{"formula": "Ge2 Mo3 Si1 Ti3", "sg": "P-62m", "xc": "LAK", "ΔHf [eV atom⁻¹]": -0.50}
{"formula": "Cs2KAu3Br6", "sg": "C2/m", "xc": "HSE", "calculated energy band gap [eV]": 4.46}
{"formula": "ZnSn", "sg": "C2/m", "xc": "HSE", "calculated energy band gap [eV]": 0.00}
{"formula": "TiNbWAl", "sg": "I4/mmm", "xc": "optB88-vdW", "mean density of states in a window of roughly ±0.4 eV centred on EF [states/eV per atom]": 0.623}
{"formula": "P1 Pd1 Sr1", "sg": "P-6m2", "xc": "GGA-PBEsol", "elastic stiffness coefficient c13 [GPa]": 43.43, "elastic stiffness coefficient c33 [GPa]": 102.5, "elastic stiffness coefficient c44 [GPa]": 33.13, "VRH Poisson's ratio": 0.306, "longitudinal acoustic velocity (polycrystalline average) [km/s]": 4.762, "transverse elastic wave velocity in the polycrystal [km/s]": 2.516}
{"formula": "Ba1 Pt1 Sn3", "sg": "I4mm", "xc": "SevenNet-0 (machine-learned potential)", "V/N [A^3/atom]": 27.8}
{"formula": "As1 Er1 O1 Zn1", "sg": "R-3m", "xc": "PBEsol+SOC", "mean density of states in a window of roughly ±0.2 eV centred on EF [states/eV per atom]": 1.527, "largest on-site spin moment [Bohr magnetons]": 2.527, "largest magnitude of the atomic orbital moment μL [Bohr magnetons]": 3.146}
{"formula": "Mg2AuIn", "sg": "P4/mmm", "xc": "r²SCAN", "mass per unit volume [g/cc]": 7.633, "average nearest-neighbor distance [Å]": 2.968, "a [Å]": 4.499, "lattice constant c [Å]": 3.874, "mean distance d_avg of the 8 nearest atoms from the In site [Å]": 2.968}
{"formula": "Na2AlH5", "sg": "P4/mmm", "xc": "SevenNet-0 (machine-learned potential)", "ΔHf [eV atom⁻¹]": -0.18}
{"formula": "Al2 Ca1 Ge2", "sg": "P-3m1", "case": "at the lattice parameters of YAl2Ge2", "xc": "r²SCAN", "mean density of states in a window of roughly ±0.2 eV centred on EF [states/eV per atom]": 0.132}
{"formula": "Ag2 Pt1 Zr1", "sg": "Cmcm", "xc": "SOGGA", "ΔHf [eV atom⁻¹]": -0.39}
{"formula": "K2 Nb1 O6 Ta1", "sg": "Imm2", "case": "+2% biaxial strain parallel to (010)", "xc": "MACE-MPA-0 (machine-learned potential)", "energy relative to the unstrained structure [meV atom⁻¹]": 5.181, "mean in-plane stress σ∥ (positive = tensile) [GPa]": 2.794}
{"formula": "N1 Zr2", "sg": "Pnnm", "xc": "LAK", "V/N [A^3/atom]": 16.7}
{"formula": "Cs1 Rb2 Ta1 Te4", "sg": "I-42m", "xc": "v2-sregTM", "conduction-band effective mass [m_e]": 0.78}
{"formula": "spinel CdIn2O4", "case": "-2.4% biaxial strain parallel to (111)", "xc": "r2SCAN+rVV10", "energy relative to the unstrained structure [meV atom⁻¹]": 12.47, "mean in-plane stress σ∥ (positive = tensile) [GPa]": -6.146}
{"formula": "Mg3 S5 Zn2", "sg": "R3m", "case": "at the lattice parameters of Cd3Zn2S5", "xc": "GGA-PBEsol", "static dielectric constant": 8.3}
{"formula": "LaRh2Si2N", "sg": "I4/mmm", "case": "+3% biaxial strain in the (100) plane", "xc": "HISS", "lowest optical phonon frequency at Γ (imaginary shown as negative) [1/cm]": 101.0}
{"formula": "Mo5 Ta1", "sg": "Cmmm", "case": "+1% biaxial strain parallel to (001)", "xc": "rMS-RPBEl", "mean density of states in a window of roughly ±0.2 eV centred on EF [states/eV per atom]": 0.499}
{"formula": "Mg6 Sc1 Y1", "sg": "P4/mmm", "xc": "r²SCAN", "mean density of states in a window of roughly ±0.2 eV centred on EF [states/eV per atom]": 0.852}
{"formula": "GaAl4N5", "sg": "Imm2", "xc": "r2SCAN+D4", "remark": "doubtful", "conduction-band effective mass [m_e]": 0.38}
{"formula": "Cs2Na2Mg4SbAs3", "sg": "I4mm", "xc": "r²SCAN", "static dielectric constant": 12.1}
{"formula": "kotulskite (PdTe)", "sg": "P6_3/mmc", "case": "+1% biaxial strain parallel to (0001)", "xc": "WC", "mean density of states in a window of roughly ±0.2 eV centred on EF [states/eV per atom]": 0.529, "Fermi-surface average of vF [10⁵ m/s]": 5.724}
{"formula": "Ba2 Cu1 O6 Se1", "sg": "Fm-3m", "xc": "DFT-LDA", "mean density of states in a window of roughly ±0.2 eV centred on EF [states/eV per atom]": 0.620, "largest on-site spin moment [Bohr magnetons]": 0.000}
{"formula": "chalcopyrite CuGaS2", "sg": "I-42d", "case": "-1.5% biaxial strain in the (001) plane", "xc": "PET-MAD-S 1.6 (machine-learned potential)", "lowest optical phonon frequency at Γ (imaginary shown as negative) [1/cm]": 73.19}